Calculated properties

crystal  method  remark  result
splitting of surface-bound Mo(NH₂)Cl into surface-bound Mo(NH₂) and one chlorine adatom on the (001) face of beta-Mo₂N terminated by molybdenum and nitrogen  RPBE//rev-vdW-DF2  the program warned about an electronic state; the top lies below the separated reactants or products  activation barrier from the adsorbed reactant 0.83 eV
scission of SiH₃CH₃* into SiH₂CH₃* and H* on the (100) face of the δ phase of Ni₂Si terminated by Ni (axes b < a < c)  rev-vdW-DF2  this method missed its lab check; it probably has a faster way to split  activation barrier from the adsorbed reactant 0.19 eV; energy of the transition state relative to the gas-phase reactant -1.61 eV